- WRh2O6 [No. 136]: r²SCAN+U magnetic moment per atom 0.0 μB/atom